Formula	Space group	System	Functional	Remark	Surface energy γ relative to the bulk crystal and gas-phase H2 [J/m^2]
GeSi3(11-20) surface	No. 160	3.9 Å film with H-terminated surfaces	PET-MAD-S 1.6 (machine-learned potential)	-	0.272
4H-Ge(0001) surface	-	6.7 Å film with H-terminated surfaces	LAK	doubtful: it includes the strain energy of another functional's geometry	0.208
SnSiGe2(110) surface	No. 122	8.3 Å film with H-terminated surfaces	PET-OMAD-S (machine-learned potential)	-	0.322
SnGe	R-3m	(0001) surface, 14.3 Å film, hydrogen-capped	LDA	doubtful: it includes the strain energy of another functional's geometry	0.314
zinc-blende SiGe(110) surface	No. 216	9.9 Å film with H-terminated surfaces	optB88-vdW	doubtful: it includes the strain energy of another functional's geometry	0.354
C(10-11) surface	No. 148	3.9 Å film with H-terminated surfaces	r2SCAN	-	-1.676
SnSi3	R3m	(11-20) surface, 6.1 Å film, hydrogen-capped	r2SCAN	-	0.124
diamond cubic Si(110) surface	No. 227	11.6 Å film with H-terminated surfaces	PBEsol	doubtful: it includes the strain energy of another functional's geometry	0.183
SnSi2Ge3(11-20) surface	No. 156	6.1 Å film with H-terminated surfaces	PBEsol	-	0.242
SnSi2(100) surface	No. 119	6.1 Å film with H-terminated surfaces	PET-OMAD-S (machine-learned potential)	-	0.219
Ge3Sn	P3m1	(11-20) surface, 6.2 Å film, hydrogen-capped	WC	doubtful: it includes the strain energy of another functional's geometry	0.247
4H-SiC(10-10) surface	-	5.3 Å film with H-terminated surfaces	LDA	-	-0.294
Si3GeSn2(11-20) surface	No. 156	6.1 Å film with H-terminated surfaces	PBEsol	-	0.103
SnGe5(110) surface	No. 12	7.9 Å film with H-terminated surfaces	LAK	doubtful: it includes the strain energy of another functional's geometry	0.297
Sn2GeSi(001) surface	No. 12	22.5 Å film with H-terminated surfaces	PBE+D3	doubtful: it includes the strain energy of another functional's geometry	0.828
Ge3Si(10-10) surface	No. 186	10.3 Å film with H-terminated surfaces	PBEsol	-	0.291
α-Sn(110) surface	-	7.0 Å film with H-terminated surfaces	PBE	-	0.445